Calculated properties

* Co$_2$NiPdSi$_4$ (space group P1, triclinic), superlattice period 2 + 2: DFT-r2SCAN mean distance from Pd to its 13 nearest neighbours 2.626 Å
* Ni$_2$PdPtSi$_2$ (space group P2$_1$/m, monoclinic), superlattice period 2 + 2: DFT-r2SCAN mean distance from Pd to its 13 nearest neighbours 2.772 Å, mean distance from Pt to its 13 nearest neighbours 2.778 Å